Computed values

Calculations on tetragonal NbFeRuAl (P4/nmm) with DFT (r2SCAN) yield a heat of formation of -0.47 eV atom⁻¹.
Calculations on monoclinic TlAg₂Ga₃Al₄Se₁₂ (P2₁) with hybrid DFT (HSE06) yield a calculated min. direct gap of 3.00 eV.
Calculations on tetragonal TiNiPt₂ (P4/mmm) with DFT (r2SCAN) yield a modulus of rigidity of 121 GPa and a Young's modulus (Y) of 311 GPa.
With DFT (r2SCAN), we obtain for the (100) surface plane of tetragonal InSnTaO₆ (P4₂nm) a surface formation energy of 1.29 J m-2.
With DFT (r2SCAN), we obtain for tetragonal Fe₄Al₃Ge (P4/mmm) a heat of formation of -0.08 eV atom⁻¹.
With DFT (PBEsol), we obtain for tetragonal CoIrSi₄ (I4₁/amd) a bulk modulus B0 of 189 GPa.
With Meep, on r2SCAN, we obtain for hexagonal Tc₃Ge (P6₃/mmc) a dense-line contrast of the mask of 92.4 % and a mask-induced best-focus difference between two pitches of 9.5 nm.
With a learned potential, harmonic, on a structure that the potential relaxed and DFT didn't, we obtain for orthorhombic HfGeMoN₄ (C222₁) a minimum optical mode frequency at Γ from a machine-learning force field (MLFF, imaginary modes negative) of 84 1/cm, an ω_max(Γ) (MLIP, no LO-TO splitting) of 856 1/cm, a lowest phonon frequency at cell-doubling wavevectors from a machine-learning potential (negative if imaginary) of 62 1/cm, a most negative phonon frequency (MLIP, 0 if no imaginary modes) of 0 1/cm, an upper limit of the phonon spectrum predicted by an ML potential of 856 1/cm and a ⟨ωph⟩ (ML potential) of 408 1/cm.
With DFT (r2SCAN), we obtain for TlSbS2 (P21/c) a ρ of 5.46 g/cm^3, an E_compound − E_competing phases of 30 meV/atom and an E_coh of 3.02 eV atom⁻¹. In the lab, TlSbS2 (weissbergite, P-1) shows a density of 5.79 g/cm³.
Calculations on hexagonal WSi (P-6m2) with r2SCAN, for the best-conducting or the mean polarisation (remark: above a zero of ε1 at 1.44 eV that is too damped to count) yield a lowest plasmon resonance energy (max-conductivity or avg. polarization) of 22.10 eV.
Calculations on triclinic Ni₅Al₆O₁₄ (P-1) with DFT (r2SCAN) yield a ρ of 4.88 g/cm^3, an E_compound − E_competing phases of 39 meV/atom and an E_coh of 5.81 eV atom⁻¹.
With r2SCAN+U, we obtain for rhombohedral Ni₃GeO₆ (R-3) a heat of formation of -1.30 eV atom⁻¹.
With r2SCAN+U, we obtain for tetragonal TiGe₂O₆ (P4₂/mnm) a bulk modulus B0 of 245 GPa.
With HSE06 with spin-orbit coupling where it matters, over all directions, we obtain for monoclinic ZrSe₂S (P2₁/m) (carriers: both) an effective mass of electrons of 0.24 mₑ.
With hybrid DFT (HSE06), we obtain for tetragonal Cd₂SnP₂Se (I-4m2) a calculated band-gap energy of 0.82 eV.
With DD-r2SCANH with spin-orbit coupling, we obtain for rhombohedral GaN (gallium(III) nitride) (R3m) a calculated band-gap energy of 3.56 eV. As measured, GaN (2H, P63mc) has a band gap of 3.4 eV.
With DFT (r2SCAN), we obtain for tetragonal BeP₂ (beryllium diphosphide) (I4₁/amd) a volume per atom of 15.7 A^3/atom.
Calculations on monoclinic KAsP₂O₇ (C2/c) (ISPIN = 1) with DFT (r2SCAN) yield a volume per atom of 14.4 A^3/atom.
With DFT (r2SCAN), we obtain for the (10-10) surface plane of trigonal ZrZnAs₂ (P3m1) a surface formation energy of 0.80 J m-2.
With r2SCAN+rVV10, we obtain for monoclinic CuGe₂P₃ (Cc) a ρ of 4.41 g/cm^3, an E_compound − E_competing phases of -36 meV/atom and an E_coh of 3.95 eV atom⁻¹. When CuGe2P3 (phase not stated) is measured, the density is 4.318 g/cm³.
Calculations on the (0001) surface of LiBiS2 (R-3m) with DFT (r2SCAN) yield a surface formation energy of 0.32 J m-2.
Calculations on CuZnAuSiTe4 (I-4) (temperature: 600, bands: hse06, carriers: holes, doping: 19) with derived from AMSET without the carriers' screening of phonons (r2SCAN's bands fitted to HSE06's, with spin-orbit coupling), and from the phonons' Boltzmann equation (r2SCAN) yield a figure of merit zT at 600 K and optimal hole doping, with κl scaled from its 300 K value of 1.43.
Calculations on monoclinic Ga₂Se₅ (C2) (temperature: 900, bands: hse06, carriers: holes, doping: 19) with phonons at Γ and the response to a field (r2SCAN+rVV10) yield a total (electronic + ionic) dielectric constant passed to AMSET of 14.6 and an effective phonon energy for polar optical scattering of 25 meV.
Calculations on the (0001) surface plane of trigonal Li₅B₄ (P-3m1) with DFT (r2SCAN) yield a surface formation energy of 0.19 J m-2.